Task: estimate the GFN1-xTB (tight binding) result for In2AlP2As (P3m1, trigonal).
Answer: elastic stiffness constant C44 18.26 GPa, polycrystalline Poisson's ratio ν (Hill average) 0.352, Vickers hardness (empirical model) 3.189 GPa, longitudinal wave velocity of the polycrystalline aggregate 4.567 km s⁻¹, polycrystalline transverse sound velocity 2.182 km s⁻¹ and Debye temperature from elastic constants 251.4 K

Q: What does PET-OMat-S (machine-learned potential) give for Si3GeSn2 (P3m1, trigonal)?
A: The elastic stiffness constant C44 is 23.30 GPa, the polycrystalline Poisson's ratio ν (Hill average) is 0.319, the Vickers hardness (empirical model) is 3.337 GPa, the longitudinal wave velocity of the polycrystalline aggregate is 4.408 km s⁻¹, the polycrystalline transverse sound velocity is 2.271 km s⁻¹ and the Debye temperature from elastic constants is 257.3 K.

Task: estimate the PET-OMat-S (machine-learned potential) result for HfNb3Mo2C3 (P3m1).
Answer: elastic stiffness constant C44 64.30 GPa, polycrystalline Poisson's ratio ν (Hill average) 0.314, longitudinal wave velocity of the polycrystalline aggregate 6.027 km s⁻¹, polycrystalline transverse sound velocity 3.138 km s⁻¹ and Debye temperature from elastic constants 433.9 K

Q: What does PET-MAD-S 1.6 (machine-learned potential) give for WCrO6 (P4/mmm, tetragonal)?
A: The elastic stiffness constant C44 is 75.82 GPa, the polycrystalline Poisson's ratio ν (Hill average) is 0.265, the longitudinal wave velocity of the polycrystalline aggregate is 8.468 km s⁻¹, the polycrystalline transverse sound velocity is 4.790 km s⁻¹ and the Debye temperature from elastic constants is 679.2 K.

Q: What does SevenNet-l3i5 (machine-learned potential) give for ScHf3Al12 (P4mm, tetragonal)?
A: The elastic stiffness constant C44 is 28.70 GPa.

Task: estimate the MACE-MPA-0 (machine-learned potential) result for Y4P2O3 (P-6m2, hexagonal).
Answer: elastic stiffness constant C44 25.72 GPa, polycrystalline Poisson's ratio ν (Hill average) 0.344, longitudinal wave velocity of the polycrystalline aggregate 5.758 km s⁻¹, polycrystalline transverse sound velocity 2.806 km s⁻¹ and Debye temperature from elastic constants 354.6 K

Task: estimate the DFT-PBEsol result for K4PI (R-3m, rhombohedral) (remark: doubtful: differences from other cells or methods may come from unequal k-meshes, smearings or other settings).
Answer: elastic stiffness constant C44 5.55 GPa

Task: estimate the DFT-PBE result for Fe (iron) (Fm-3m, cubic) (remark: doubtful).
Answer: elastic stiffness constant C44 243.8 GPa, polycrystalline Poisson's ratio ν (Hill average) 0.246, longitudinal wave velocity of the polycrystalline aggregate 7.583 km s⁻¹, polycrystalline transverse sound velocity 4.401 km s⁻¹ and Debye temperature from elastic constants 667.3 K
Measurements on Fe (Im-3m) find a longitudinal speed of sound of 5.9 km/s (isotropic material). Measurements on Fe (phase not stated) find a transverse speed of sound of 3240 m/s, or 3.24 km/s (Armco iron (commercially pure)) and a Debye temperature of 470 K (low-temperature limit, approximate). Measurements on Fe (α) find a Poisson's ratio of 0.29 (298 K, isotropic solid).

Q: What does SevenNet-0 (machine-learned potential) give for Fe3CoNi2 (P4/mmm)?
A: The elastic stiffness constant C44 is 84.49 GPa, the polycrystalline Poisson's ratio ν (Hill average) is 0.338, the longitudinal wave velocity of the polycrystalline aggregate is 4.985 km s⁻¹, the polycrystalline transverse sound velocity is 2.465 km s⁻¹ and the Debye temperature from elastic constants is 367.3 K.

Task: estimate the WC result for zinc-blende SiGe (F-43m).
Answer: elastic stiffness constant C44 68.56 GPa, polycrystalline Poisson's ratio ν (Hill average) 0.220, Vickers hardness (empirical model) 8.510 GPa, longitudinal wave velocity of the polycrystalline aggregate 6.343 km s⁻¹, polycrystalline transverse sound velocity 3.800 km s⁻¹ and Debye temperature from elastic constants 450.7 K

Task: estimate the PET-MAD-S 1.6 (machine-learned potential) result for α-tungsten trioxide (P4/nmm, tetragonal).
Answer: elastic stiffness constant C44 53.33 GPa, polycrystalline Poisson's ratio ν (Hill average) 0.256, longitudinal wave velocity of the polycrystalline aggregate 6.135 km s⁻¹, polycrystalline transverse sound velocity 3.515 km s⁻¹ and Debye temperature from elastic constants 483.7 K
When WO3 (phase not stated) is measured, the Debye temperature is 380 K (1 to 55 K, calorimetric, heat capacity).

Task: estimate the PET-OMat-S (machine-learned potential) result for Cd2Zn3S4Se (R3m, rhombohedral).
Answer: elastic stiffness constant C44 18.27 GPa

Task: estimate the optB88-vdW result for InTe (indium monotelluride) (R3m, rhombohedral).
Answer: elastic stiffness constant C44 7.95 GPa and polycrystalline Poisson's ratio ν (Hill average) 0.270

Q: What does PET-MAD-S 1.6 (machine-learned potential) give for WC-type MoN (P-6m2)?
A: The elastic stiffness constant C44 is 90.00 GPa.

Q: What does PET-MAD-S 1.6 (machine-learned potential) give for Ga2AlSb3 (P3m1, trigonal)?
A: The elastic stiffness constant C44 is 23.86 GPa, the polycrystalline Poisson's ratio ν (Hill average) is 0.267, the Vickers hardness (empirical model) is 4.141 GPa, the longitudinal wave velocity of the polycrystalline aggregate is 4.130 km s⁻¹, the polycrystalline transverse sound velocity is 2.330 km s⁻¹ and the Debye temperature from elastic constants is 250.8 K.

Q: What does r2SCAN+rVV10 give for Rh (rhodium) (Fm-3m, cubic)?
A: The elastic stiffness constant C44 is 202.7 GPa.
In experiments on it, the C44 is 184 GPa (fcc, 300 K).

Q: What does DFT-PBE give for Li3In (Fm-3m, cubic)?
A: The elastic stiffness constant C44 is 26.58 GPa and the polycrystalline Poisson's ratio ν (Hill average) is 0.256.

Q: What does PET-OMat-S (machine-learned potential) give for Cu2GaVSe4 (I-4, tetragonal)?
A: The elastic stiffness constant C44 is 25.85 GPa, the polycrystalline Poisson's ratio ν (Hill average) is 0.359, the longitudinal wave velocity of the polycrystalline aggregate is 4.096 km s⁻¹, the polycrystalline transverse sound velocity is 1.919 km s⁻¹ and the Debye temperature from elastic constants is 227.9 K.

Task: estimate the DFT-PBEsol result for SnC7 (P-43m, cubic).
Answer: elastic stiffness constant C44 223.6 GPa, polycrystalline Poisson's ratio ν (Hill average) 0.208, Vickers hardness (empirical model) 31.11 GPa, longitudinal wave velocity of the polycrystalline aggregate 10.28 km s⁻¹, polycrystalline transverse sound velocity 6.242 km s⁻¹ and Debye temperature from elastic constants 1028 K

Task: estimate the MACE-MPA-0 (machine-learned potential) result for GaTaO4 (gallium tantalate) (P3121, trigonal).
Answer: elastic stiffness constant C44 9.24 GPa, polycrystalline Poisson's ratio ν (Hill average) 0.217, longitudinal wave velocity of the polycrystalline aggregate 2.378 km s⁻¹, polycrystalline transverse sound velocity 1.430 km s⁻¹ and Debye temperature from elastic constants 178.8 K

Task: estimate the PET-MAD-S 1.6 (machine-learned potential) result for SrZrAs2 (R-3m).
Answer: elastic stiffness constant C44 60.30 GPa, polycrystalline Poisson's ratio ν (Hill average) 0.206, longitudinal wave velocity of the polycrystalline aggregate 4.985 km s⁻¹, polycrystalline transverse sound velocity 3.034 km s⁻¹ and Debye temperature from elastic constants 341.2 K

Task: estimate the DFT-PBEsol result for simple cubic silicon.
Answer: elastic stiffness constant C44 9.97 GPa and polycrystalline Poisson's ratio ν (Hill average) 0.389
Measurements on Si (Fd-3m) find a Poisson's ratio of 0.22 (polycrystal, polysilicon).

Task: estimate the DFT-PBEsol result for PbGeC2 (P3m1, trigonal).
Answer: elastic stiffness constant C44 72.56 GPa, polycrystalline Poisson's ratio ν (Hill average) 0.224, longitudinal wave velocity of the polycrystalline aggregate 5.413 km s⁻¹, polycrystalline transverse sound velocity 3.228 km s⁻¹ and Debye temperature from elastic constants 432.0 K

Task: estimate the SevenNet-l3i5+D3(BJ) (machine-learned potential) result for ordered In0.75Al0.25N (P3m1, trigonal).
Answer: elastic stiffness constant C44 48.83 GPa